Calculated properties

| Formula | Symmetry | Functional | Modulus of rigidity (Hill average) [GPa] | Young's modulus (Voigt–Reuss–Hill average) [GPa] | Elastic constant C$_{11}$ [GPa] | Elastic constant C$_{12}$ [GPa] | Elastic constant C$_{44}$ [GPa] | ν$_{VRH}$ |
|---|---|---|---|---|---|---|---|---|
| Hf3SnO8 | P-43m | MACE-MPA-0 (machine-learned potential) | 43.67 | 123.0 | 362.2 | 154.5 | 22.25 | 0.408 |